DFT results

reaction Co(iPr-dad)2* → Co(CH3CH(CH3)NCHCHNC(CH3)CH3)(iPr-dad)* + H* on Al/Co-terminated CoAl(110), iPr-dad: 1,4-diisopropyl-1,4-diazabutadiene by r²SCAN+rVV10//rev-vdW-DF2 (remark: the same calculation in rev-vdW-DF2 missed its lab check; the program warned about an electronic state; the slab's lower magnetic state isn't used) -> energy of the transition state relative to the gas-phase reactant -1.91 eV
splitting of surface-bound N2H4 into 2 surface-bound NH2 fragments on the (111) face of iridium already carrying 7.8 NH per square nanometer, slab cell with a surface area of 1.03 nm² by rev-vdW-DF2 (remark: this method missed its lab check on clean surfaces' barriers; the barrier may be too high, as the path starts above the reactants' lowest state; the layer rearranges into a higher form than its reference, and a lower one may exist; any barrier to entering the layer is left out) -> energy of the transition state relative to the gas-phase reactant -0.22 eV
reaction Co(iPr-amd)2* → Co(CH3CH(CH2)NC(CH3)NCH(CH3)CH3)(iPr-amd)* + H* on Co/Si-terminated CoSi(100), iPr-amd: N,N'-diisopropylacetamidinate by r²SCAN+rVV10//rev-vdW-DF2 (remark: the same calculation in rev-vdW-DF2 missed its lab check; the energy of spin polarization is rev-vdW-DF2's; may be bound too weakly, as this method favours another spin; the barrier may be too low, as DFT didn't follow the whole path; the slab's lower magnetic state isn't used) -> energy of the transition state relative to the gas-phase reactant -3.50 eV
the reaction HCl* → Cl* + H* on Al-terminated θ-CuAl2(001) precovered with 9.6 Cl per nm², 1.46 nm² cell by RPBE//rev-vdW-DF2 (remark: the layer has a lower arrangement that the search missed; the surface itself rearranges; may include a further rebuilding of the surface; any barrier to entering the layer is left out) -> energy of the transition state relative to the gas-phase reactant 0.96 eV
SiO* → O* + Si* on Si-terminated tetragonal MoSi2(112) by RPBE//rev-vdW-DF2 -> energy of the transition state relative to the gas-phase reactant -1.02 eV
reaction Ru(EtCp)(dmpd)* → Ru(CH3C(CH)CHC(CH2)CH3)(EtCp)* + H* on Ru(0001), dmpd: 2,4-dimethylpentadienyl by rev-vdW-DF2 (remark: this method missed its lab check) -> energy of the transition state relative to the gas-phase reactant -1.12 eV
the reaction MoCp(CO)2(NO)* → MoCp(CO)2* + NO* on Mo(110) precovered with 1.7 (Cp) per nm², 1.75 nm² cell by r²SCAN+rVV10//rev-vdW-DF2 (remark: the same calculation in rev-vdW-DF2 missed its lab check on clean surfaces' barriers; the barrier may be too high, as the path starts above the reactants' lowest state) -> energy of the transition state relative to the gas-phase reactant -6.34 eV
reaction C6H6* → cyclo[CCHCHCHCHCH]* + H* on N/Ti-terminated TiN(100) by RPBE//rev-vdW-DF2 -> energy of the transition state relative to the gas-phase reactant 1.67 eV
reaction Rh(C2H4)2(Cp)* → Rh(cyclo[CCHCHCHCH])(C2H4)2* + H* on Rh(111) precovered with 12.7 H per nm², slab cell with a surface area of 1.57 nm² by optB88-vdW//rev-vdW-DF2 (remark: the same calculation in rev-vdW-DF2 missed its lab check on clean surfaces' barriers; any barrier to entering the layer is left out) -> energy of the transition state relative to the gas-phase reactant -0.71 eV
SiO* → O* + Si* on Al/Ir-terminated IrAl(110) by RPBE//rev-vdW-DF2 (remark: only an estimate, as no saddle converged) -> energy of the transition state relative to the gas-phase reactant -1.65 eV
reaction NiCp2* → Ni(Cp)* + (Cp)* on Ni/Si-terminated NiSi(111) precovered with 1.9 (Cp) per nm², slab cell with a surface area of 1.54 nm² by optB88-vdW//rev-vdW-DF2 (remark: the same calculation in rev-vdW-DF2 missed its lab check on clean surfaces' barriers; any barrier to entering the layer is left out; DFT didn't follow the whole path) -> energy of the transition state relative to the gas-phase reactant -0.33 eV
reaction Ni(EtCp)2* → Ni(cyclo[C(CHCH3)CHCHCHCH])(EtCp)* + H* on Ni(111) by RPBE//rev-vdW-DF2 -> energy of the transition state relative to the gas-phase reactant 0.92 eV
reaction Ni(iPr-amd)2* → Ni(iPr-amd)* + iPr-amd* on Ni-terminated δ-Ni2Si(100) (axes b < a < c), iPr-amd: N,N'-diisopropylacetamidinate by RPBE//rev-vdW-DF2 (remark: DFT didn't follow the whole path) -> energy of the transition state relative to the gas-phase reactant 0.52 eV
Al(C2H5)3* → Al(C2H5)2* + C2H5* on the Al/Sc-terminated Al3Sc(111) surface with 16.4 preadsorbed Al atoms/nm², slab cell with a surface area of 1.16 nm² by RPBE//rev-vdW-DF2 -> energy of the transition state relative to the gas-phase reactant -0.09 eV, energy of the transition state less that on the clean surface, both relative to the gas -0.28 eV
SiCl2I2* → SiCl2I* + I* on Si-terminated TiSi(210) (b < c < a) by optB88-vdW//rev-vdW-DF2 (remark: the same calculation in rev-vdW-DF2 missed its lab check; the barrier may be too low, as DFT didn't follow the whole path; it probably has a faster way to split) -> energy of the transition state relative to the gas-phase reactant -2.12 eV
loss of one Cl atom from adsorbed SiBr3Cl to the surface, forming SiBr3* and Cl*, on Si-terminated TiSi2 (C54) (111) by RPBE//rev-vdW-DF2 -> energy of the transition state relative to the gas-phase reactant 1.06 eV
dissociation of adsorbed SiHBr3 into SiHBr2* and Br* on Si-terminated NbSi2(10-12) by RPBE//rev-vdW-DF2 (remark: a lower path, on which other bonds change too, may exist; further bonds break past the saddle) -> energy of the transition state relative to the gas-phase reactant 0.74 eV
decomposition of adsorbed SiCl3OC(CH3)(CHC(CH3)(O)) to adsorbed acetylacetonate and adsorbed SiCl3 on the silicon-terminated (011) surface of IrSi (indexed with b < a < c), acac: acetylacetonate by r²SCAN+rVV10//rev-vdW-DF2 (remark: the same calculation in rev-vdW-DF2 missed its lab check) -> energy of the transition state relative to the gas-phase reactant -0.76 eV
dissociation of adsorbed SiClI3 into SiI3* and Cl* on Si-terminated CoSi2(111) by RPBE//rev-vdW-DF2 -> energy of the transition state relative to the gas-phase reactant 1.34 eV